Simulation summary

1. Pd3ScS4 [Pm-3n]: r²SCAN unscreened plasma energy of free electrons 2.76 eV, lowest plasmon 20.30 eV, sunlight absorbed by an opaque piece 59 %, daylight through a 10 nm film 29 %, mean interband ε2 from 800 to 2500 nm 8.3
2. YSc2MgAu4 [R-3m]: r²SCAN unscreened plasma energy of free electrons 3.87 eV, least unscreened plasma energy over polarisations 3.76 eV, lowest plasmon 11.97 eV, plasmonic quality −ε1/ε2 at 633 nm 0.59, sunlight absorbed by an opaque piece 36 %, daylight through a 10 nm film 40 %
3. SrCa2SnN [P4/mmm]: r2SCAN+rVV10 unscreened plasma energy of free electrons 2.88 eV, least unscreened plasma energy over polarisations 1.98 eV, lowest plasmon 1.88 eV, width of clear window above plasmon 0.00 eV, sunlight absorbed by an opaque piece 65 %, daylight through a 10 nm film 74 %
4. La2GaGe [Amm2]: r²SCAN unscreened plasma energy of free electrons 2.67 eV, least unscreened plasma energy over polarisations 1.78 eV, lowest plasmon 12.60 eV, sunlight absorbed by an opaque piece 52 %, daylight through a 10 nm film 25 %, width of hyperbolic range 0.00 eV
5. Ca7Ag2Au2 [Imm2]: r²SCAN unscreened plasma energy of free electrons 3.27 eV, least unscreened plasma energy over polarisations 3.06 eV, lowest plasmon 4.01 eV, width of clear window above plasmon 0.00 eV, plasmonic quality −ε1/ε2 at 633 nm 1.4, sunlight absorbed by an opaque piece 29 %
6. Ca2Ag2Sn3 [Cmcm]: r²SCAN unscreened plasma energy of free electrons 3.72 eV, least unscreened plasma energy over polarisations 2.74 eV, lowest plasmon 11.65 eV, sunlight absorbed by an opaque piece 49 %, daylight through a 10 nm film 22 %, width of hyperbolic range 0.00 eV
7. Y2Ru2Ga2C [C2/m]: r²SCAN unscreened plasma energy of free electrons 3.37 eV, least unscreened plasma energy over polarisations 2.15 eV, lowest plasmon 15.59 eV, sunlight absorbed by an opaque piece 49 %, daylight through a 10 nm film 25 %, width of hyperbolic range 0.00 eV
8. Mg4Pt2InGa [P-6m2]: r²SCAN unscreened plasma energy of free electrons 5.52 eV, least unscreened plasma energy over polarisations 3.65 eV, lowest plasmon 13.80 eV, sunlight absorbed by an opaque piece 41 %, daylight through a 10 nm film 26 %, width of hyperbolic range 0.24 eV
9. MnCo2Ru [P4/mmm]: r²SCAN unscreened plasma energy of free electrons 4.03 eV, least unscreened plasma energy over polarisations 3.94 eV, lowest plasmon 22.41 eV, sunlight absorbed by an opaque piece 35 %, daylight through a 10 nm film 9 %, width of hyperbolic range 0.00 eV
10. Sc3Ag4Ge2 [P-62m]: r²SCAN unscreened plasma energy of free electrons 3.70 eV, least unscreened plasma energy over polarisations 3.21 eV, lowest plasmon 11.68 eV, sunlight absorbed by an opaque piece 48 %, daylight through a 10 nm film 20 %, width of hyperbolic range 0.00 eV
11. MoNiB [Pnma]: r²SCAN unscreened plasma energy of free electrons 3.12 eV, lowest plasmon 23.80 eV, sunlight absorbed by an opaque piece 41 %, daylight through a 10 nm film 15 %, width of hyperbolic range 0.00 eV, mean interband ε2 from 800 to 2500 nm 38
12. AgInGaBi [F-43m]: r²SCAN unscreened plasma energy of free electrons 4.50 eV, lowest plasmon 11.21 eV, plasmonic quality −ε1/ε2 at 633 nm 0.88, sunlight absorbed by an opaque piece 21 %, daylight through a 10 nm film 8 %, mean interband ε2 from 800 to 2500 nm 93
13. La3Mg7Sn4 [C2/m]: r²SCAN unscreened plasma energy of free electrons 1.93 eV, least unscreened plasma energy over polarisations 1.73 eV, lowest plasmon 12.28 eV, sunlight absorbed by an opaque piece 45 %, daylight through a 10 nm film 22 %, width of hyperbolic range 0.00 eV
14. Ca3IrSi3 [Cmcm]: r²SCAN unscreened plasma energy of free electrons 2.93 eV, least unscreened plasma energy over polarisations 1.54 eV, lowest plasmon 15.03 eV, sunlight absorbed by an opaque piece 54 %, daylight through a 10 nm film 31 %, width of hyperbolic range 0.03 eV
15. Cu8Zn2Ga [C2/m]: r²SCAN unscreened plasma energy of free electrons 8.48 eV, least unscreened plasma energy over polarisations 8.09 eV, lowest plasmon 12.16 eV, plasmonic quality −ε1/ε2 at 633 nm 5.2, sunlight absorbed by an opaque piece 18 %, daylight through a 10 nm film 52 %
16. Ca4PtAu2 [R-3m]: r²SCAN unscreened plasma energy of free electrons 3.33 eV, lowest plasmon 2.44 eV, width of clear window above plasmon 0.00 eV, plasmonic quality −ε1/ε2 at 633 nm 1.3, sunlight absorbed by an opaque piece 35 %, daylight through a 10 nm film 61 %
17. TiWRe [Cmcm]: r²SCAN unscreened plasma energy of free electrons 5.60 eV, least unscreened plasma energy over polarisations 4.34 eV, sunlight absorbed by an opaque piece 42 %, daylight through a 10 nm film 15 %, width of hyperbolic range 0.00 eV, mean interband ε2 from 800 to 2500 nm 25
18. Na8BaSr3 [P3m1]: r²SCAN unscreened plasma energy of free electrons 3.13 eV, least unscreened plasma energy over polarisations 2.43 eV, lowest plasmon 6.33 eV, plasmonic quality −ε1/ε2 at 633 nm 3.2, sunlight absorbed by an opaque piece 18 %, daylight through a 10 nm film 72 %
19. HfTi4Ta3N8 [R-3m]: r²SCAN unscreened plasma energy of free electrons 7.88 eV, lowest plasmon 15.75 eV, plasmonic quality −ε1/ε2 at 633 nm 4.5, sunlight absorbed by an opaque piece 14 %, daylight through a 10 nm film 52 %, width of hyperbolic range 0.00 eV
20. YZr2Pb [Cmcm]: r²SCAN unscreened plasma energy of free electrons 1.86 eV, least unscreened plasma energy over polarisations 0.89 eV, lowest plasmon 14.38 eV, sunlight absorbed by an opaque piece 46 %, daylight through a 10 nm film 23 %, width of hyperbolic range 0.00 eV
21. Ti3Fe2Cu [P4/mmm]: r²SCAN unscreened plasma energy of free electrons 4.74 eV, least unscreened plasma energy over polarisations 4.41 eV, lowest plasmon 15.32 eV, sunlight absorbed by an opaque piece 44 %, daylight through a 10 nm film 25 %, width of hyperbolic range 0.00 eV
22. ordered Ga0.375Al0.625 [Cmmm]: r²SCAN unscreened plasma energy of free electrons 11.91 eV, least unscreened plasma energy over polarisations 11.81 eV, lowest plasmon 14.94 eV, plasmonic quality −ε1/ε2 at 633 nm 2.6, sunlight absorbed by an opaque piece 8 %, daylight through a 10 nm film 7 %
23. BaPdCuSi2 [I-4m2]: r²SCAN unscreened plasma energy of free electrons 4.90 eV, least unscreened plasma energy over polarisations 4.59 eV, lowest plasmon 12.77 eV, plasmonic quality −ε1/ε2 at 633 nm 0.39, sunlight absorbed by an opaque piece 44 %, daylight through a 10 nm film 49 %
24. PdCuAl2 [P4/mmm]: r²SCAN unscreened plasma energy of free electrons 6.77 eV, least unscreened plasma energy over polarisations 6.15 eV, lowest plasmon 17.50 eV, plasmonic quality −ε1/ε2 at 633 nm 0.09, sunlight absorbed by an opaque piece 35 %, daylight through a 10 nm film 20 %